Simulation summary

Crystal, Space group, System, Theory, Remark, Result
B4GeO7, No. 31, at 600 K, r²SCAN, -, lattice thermal conductivity 7.3 W/(m K); isotopically pure lattice thermal conductivity 7.4 W/(m K); lattice thermal conductivity in 100 nm grains 5.4 W/(m K); lattice thermal diffusivity 1.8 mm²/s; isochoric heat capacity 4.01 MJ/(m³ K); heat capacity weighted anharmonic linewidth percent of frequency 1.9
MnPd2, No. 62, at 300 K, r²SCAN, "metallic, and in good metals electrons carry most of the heat; the lattice part leaves out scattering by electrons, so may be too high", lattice thermal conductivity (a) 4.5 W/(m K); lattice thermal conductivity (b) 4.2 W/(m K); lattice thermal conductivity (c) 4.0 W/(m K)